DFT results

r²SCAN run on N dangling bond (backed by two Si) with S in place of the N near the interface of SiO2 on Si3N4, a-Si3N4 side of interface 1, d = 4.4 Å (remark: one site in one model; shallow levels aren't counted) finished: stable charge state q for any EF in the a-Si3N4 gap = 0.00 e